{"formula": "ordered In2S0.5Se0.5", "sg": "C2/m", "case": "+1% biaxial strain in the (001) plane", "xc": "GGA-PBEsol", "remark": "without LO-TO splitting", "highest optical phonon frequency at Γ [1/cm]": 182}
{"formula": "AgScBaTe3", "sg": "Cmcm", "xc": "r²SCAN", "atomic volume [Å³/atom]": 31.0}
{"formula": "Rb2CdF6", "sg": "Fm-3m", "xc": "vdW-DF-cx", "remark": "doubtful: a missing or small moment may come from starting with too little spin, or none", "electronic density of states near the Fermi level (within about 0.2 eV) [states/eV per atom]": 1.004}
{"formula": "IrV5", "sg": "Cmmm", "xc": "GGA-PBEsol", "formation energy [eV/atom]": -0.32}
{"formula": "Mg2Ca2SiGe", "sg": "Pmc21", "xc": "GGA-PBEsol", "lowest zone-center optical phonon frequency (negative if imaginary) [1/cm]": 101.0}
{"formula": "AgLa5", "sg": "P4/mmm", "case": "+1% biaxial strain in the (110) plane", "xc": "HSE", "electronic density of states near the Fermi level (within about 0.2 eV) [states/eV per atom]": 1.390, "strain energy per atom [meV atom⁻¹]": 0.908, "⟨σ∥⟩ (tension positive) [GPa]": 0.352}
{"formula": "PbK2Se2O8", "sg": "R-3m", "case": "-0.8% biaxial strain in the (11-20) plane", "xc": "HSE", "theoretical Eg^dir [eV]": 5.713}
{"formula": "MgGdCu2", "sg": "Fm-3m", "xc": "GGA-PBEsol", "magnetization M [μB/atom]": 1.83}
{"formula": "Al3ZnRu2", "sg": "Cmmm", "case": "on the lattice of Ru2AuAl3", "xc": "GGA-PBEsol", "electronic density of states near the Fermi level (within about 0.2 eV) [states/eV per atom]": 0.376, "direction-averaged ωp [eV]": 4.532, "(ρλ)_avg over directions [10⁻¹⁶ Ω m²]": 13.62}
{"formula": "MnGa2S2Se2", "sg": "P1", "xc": "r²SCAN", "remark": "without LO-TO splitting", "highest optical phonon frequency at Γ [1/cm]": 342}
{"formula": "chalcopyrite CdSnP2", "sg": "I-42d", "case": "+4.5% shear strain between [110] and [001]", "lab value": "unstrained CdSnP2 (I-42d): band gap = 1.23 eV (77 K, direct, A transition, photoluminescence)", "xc": "HSE", "theoretical Eg [eV]": 1.03}
{"formula": "hawleyite (cadmium monosulfide)", "case": "-1% uniaxial strain along [110]", "xc": "Stillinger-Weber (force field)", "strain energy per atom [meV atom⁻¹]": 0.823, "uniaxial tensile stress (negative in compression) [GPa]": -1.067}